At the PBEsol at r²SCAN's lattice level, B on Si's site next to P on Si's site in alpha-quartz SiO2 (P3221) (charge +1, C1 symmetry) shows an average P–O bond length over 4 bonds to the defect P of 1.544 Å and an average B–O bond length over 3 bonds to the defect B of 1.444 Å.